Compound, Case, Theory, Remark, Result
amorphous InGaZnO4 cooled from the melt at 270 K/ps, "O atom (neighbours Ga at 1.78 Å (which has 3 O), Ga at 1.90 Å (4 O), In at 2.26 Å (5 O); 2.83 Å from the defect) at an O vacancy (charge +2; the missing O was bonded to 1 In, 1 Ga and 2 Zn; nearest metals In at 2.2 Å, Ga at 2.4 Å, Zn at 2.4 Å, Zn at 2.5 Å and In at 3.6 Å)", HSE06 ΔSCF on r2SCAN geometries, "not checked against measurements; a learned potential made the glass; without the cell's charged background, about 0.2 eV higher per unit of positive charge", "E_B(O 1s) − ⟨E_B(O 1s, defect-free film)⟩ 1.37 eV"
"dried amorphous SiO2, with strained, exposed Si and 1.4 free OH per nm²", "O atom (bonded to C and Al, and to Si of the surface) of intact adsorbed AlMe2(OiPr), coverage 0.69 per nm²", HSE06 ΔSCF on r2SCAN+rVV10 geometries, "not checked against measurements; one small patch, and a learned potential made the glass; the surface is metastable, as it has a lower form; at best metastable, as a reacted form is lower", ΔBE(O 1s) vs. O bonded to C and Al in AlMe2(OiPr)(g) 2.10 eV